When the silicon 2p core state in bismuth metasilicate (Bi$_{2}$SiO$_{5}$) (Cmc2$_{1}$) (reference: silicon, in space group 227) is calculated with r2SCAN, the binding energy relative to the valence band maximum is 99.95 eV, the XPS binding energy shift is 1.16 eV, the initial-state core-level shift is -0.71 eV and the final-state contribution to the CLS is 1.86 eV.